First-principles data

1. transition state of the gas-phase silylation Ir(acac)(CO)2 + SiH4 → Ir(SiH3)(CO)2 + Hacac, singlet path, step 2 of 2; Hacac: acetylacetone (enol), acac: acetylacetonate: ωB97X-D3(BJ) d(H–O) for the bond formed by the reaction 1.40 angstrom, Mayer bond order of the H–O bond formed in the reaction 0.25